Calculated properties

Crystal	System	Theory	Remark	Result
NaCl-type AlN with Nd substituting 4.17% of the cations	fully relaxed, single Al46Nd2N48 SQS	r²SCAN	the same calculation in HSE06 missed its lab check; 4f levels left out	calculated E_gap (counting any defect levels) 4.4 eV
vacancy-compensated Ca-doped Pca2₁ Hf0.5Zr0.5O2, Ca on 6.25% of cation sites and vacancies on 3.12% of O sites	uniform cation-plane-crossing switching path through Pbcm (oxygen crosses), (111) film, ε_biax = +2%, one quasirandom Hf15Zr15Ca2O62 cell	HSE06 on r2SCAN+rVV10 geometries	-	calculated E_gap (at the transition state) 4.9 eV
Y-doped wurtzite Al0.67Sc0.33N with Y on 16.7% of cation sites	(0001) film, -1% biaxial strain, one Al24Sc16Y8N48 SQS, lowest-barrier unconstrained switching path found, 48 f.u.	HSE06 on r2SCAN+rVV10 geometries	-	calculated E_gap (at the transition state) 3.7 eV
Pr-doped, O-deficient tetragonal HfO2 (P42/nmc) with Pr on 18.8% of cation sites and compensating vacancies on 4.69% of O sites	fully relaxed, single Hf26Pr6O61 SQS	LDA	not checked against measurements; the tetragonal cell is distorted, and is tetragonal only on average; nearer to cubic than to tetragonal; 4f levels left out	calculated E_gap (counting any defect levels) 3.8 eV
wurtzite AlN with 12.5% Li and 12.5% Ta on the cation sublattice	fully relaxed, single Al36Li6Ta6N48 SQS	HSE06 on r2SCAN+rVV10 geometries	this method missed its lab check	calculated E_gap (counting any defect levels) 0.9 eV
16-formula-unit rock-salt MgO supercell with 1 Al_Mg and 1 N_O	lowest-energy config. found, stress = 0, SG I4mm	DD-PBE0 on r2SCAN+rVV10 geometries	not checked against measurements	calculated E_gap 6.6 eV
antipolar Pbca phase of Hf0.75Zr0.25O2 with 3.12% Ge substitution on the cation sublattice	fully relaxed, single Hf23Zr8GeO64 SQS	HSE06 on r2SCAN+rVV10 geometries	not checked against measurements	calculated E_gap (counting any defect levels) 5.2 eV
antipolar orthorhombic (Pbca) ZrO2 with Si on 3.12% of the cation sites and Ce on 3.12% of the cation sites	stress-free, one quasi-random Zr30SiCeO64 cell	HSE06 on r2SCAN+rVV10 geometries	not checked against measurements	calculated E_gap (counting any defect levels) 4.0 eV
wurtzite Al0.67Sc0.33N with 2.08% Mg and 2.08% Si on the cation sublattice	zero external stress, single Al30Sc16SiMgN48 SQS cell, lowest-lying free (unconstrained) switching path found, 48-f.u. cell	HSE06 on r2SCAN+rVV10 geometries	-	calculated E_gap (at the transition state) 3.9 eV
zinc blende GaN with Mg on 8.33% of the cation sites and Sn on 8.33% of the cation sites	stress-free, one quasi-random Ga40Mg4Sn4N48 cell	HSE06 on r2SCAN+rVV10 geometries	this method missed its lab check	calculated E_gap (counting any defect levels) 2.4 eV
tetragonal-phase ZrO2 (P42/nmc) with substitutional nitrogen on 3.12% of the anion sublattice and 1.56% of oxygen sites left empty as compensating vacancies	Zr32O61N2 supercell in its lowest-energy orientation, clamped to the 0% biaxially strained (001) plane of the polar phase	r²SCAN	not checked against measurements	calculated E_gap (counting any defect levels) 4.0 eV
ZrO2 + 6.25 at.% La (cation basis), orthorhombic Pbca, antipolar, with 1.56% of O sites empty to balance the dopant charge	polar-phase (001) in-plane lattice, ε∥ = 0%, this phase in its lowest-energy epitaxial orientation, single quasirandom Zr30La2O63 supercell	LDA	not checked against measurements	calculated E_gap (counting any defect levels) 3.5 eV
polar orthorhombic (Pca21) HfO2 with La on 6.25% of the cation sites and Ta on 6.25% of the cation sites	(001) film at +2% biaxial strain, one quasi-random Hf28La2Ta2O64 cell, uniform polarization reversal with the polar and spacer layers swapping roles	HSE06 on r2SCAN+rVV10 geometries	the band's highest image may be no saddle	calculated E_gap (at the transition state) 5.5 eV
(Y, Mo)-codoped t-HfO2 (P42/nmc) with dopants on 12.5% and 6.25% of cation sites, respectively	fully relaxed, single Hf26Y4Mo2O64 SQS	HSE	not checked against measurements; the tetragonal cell is distorted, and is tetragonal only on average	calculated E_gap (counting any defect levels) 3.8 eV
layered hexagonal Al0.75Sc0.25N kept flat, O substituting on 6.25% of the anion sites, with vacancies on 2.08% of the cation sites compensating	film constrained in plane to the (0001) net of the wurtzite phase, equibiaxial strain 0%, alloy modeled by one Al35Sc12N45O3 SQS	HSE06 on r2SCAN+rVV10 geometries	this method missed its lab check	calculated E_gap (counting any defect levels) 3.1 eV
Hf/C co-substituted B1-Al0.67Sc0.33N (Hf on 2.08% of cation sites, C on 2.08% of anion sites)	fully relaxed, single Al31Sc16HfCN47 SQS	LDA	the same calculation in HSE06 missed its lab check	calculated E_gap (counting any defect levels) 0.8 eV
wurtzite AlN with 8.33% Ca and 8.33% Zr on the cation sublattice	(0001) film, -2% biaxial strain, one Al40Ca4Zr4N48 SQS, lowest-barrier unconstrained switching path found, 48 f.u.	HSE06 on r2SCAN+rVV10 geometries	-	calculated E_gap (at the transition state) 3.7 eV
(La, P)-codoped t-Hf0.5Zr0.5O2 (P42/nmc) with dopants on 3.12% and 3.12% of cation sites, respectively	fully relaxed, single Hf15Zr15LaPO64 SQS	HSE06 on r2SCAN+rVV10 geometries	not checked against measurements	calculated E_gap (counting any defect levels) 5.8 eV
wurtzite AlN with 12.5% Ga and 12.5% La on the cation sublattice	fully relaxed, single Al36Ga6La6N48 SQS	HSE06 on r2SCAN+rVV10 geometries	this method missed its lab check	calculated E_gap (counting any defect levels) 3.6 eV
(Sc, P) co-doped monoclinic Hf0.5Zr0.5O2 (P21/c) with 3.12% Sc and 3.12% P on the cation sites	fully relaxed, single Hf15Zr15ScPO64 SQS	HSE06 on r2SCAN+rVV10 geometries	not checked against measurements	calculated E_gap (counting any defect levels) 5.4 eV
wurtzite AlN with Be on 8.33% of the cation sites and Ge on 8.33% of the cation sites	stress-free, one quasi-random Al40Be4Ge4N48 cell, lowest unconstrained path found for polarization reversal in 48 formula units	HSE06 on r2SCAN+rVV10 geometries	-	calculated E_gap (at the transition state) 4.3 eV
vacancy-compensated Eu-doped Pca2₁ Hf0.5Zr0.5O2, Eu on 18.8% of cation sites and vacancies on 4.69% of O sites	fully relaxed, single Hf13Zr13Eu6O61 SQS	HSE06 on r2SCAN+rVV10 geometries	not checked against measurements; the polar phase is strongly distorted; a more distorted form of the stress-free polar phase is lower; 4f levels left out	calculated E_gap (counting any defect levels) 5.3 eV
AlInSeTe2 in a single α-In2Se3-type layer with bottom-up stacking Te, Al, Se, In, Te	relaxation started from the polar configuration with the tetrahedral metal site below the octahedral one	HSE06 on r2SCAN+rVV10 geometries	not checked against measurements	calculated E_gap 1.4 eV
non-polar orthorhombic (Pbcn) HfO2 with La on 6.25% of the cation sites and compensating vacancies on 1.56% of the O sites	clamped to the polar phase's (001) plane at -3% biaxial strain, in its own lowest orientation, one quasi-random Hf30La2O63 cell	r²SCAN	not checked against measurements	calculated E_gap (counting any defect levels) 3.8 eV